Simulation summary

## AlInTaZr (P4mm, No. 99)
rMS-RPBEl results
D(E) averaged from about 0.4 eV below to about 0.4 eV above E_F: 0.510 states/eV per atom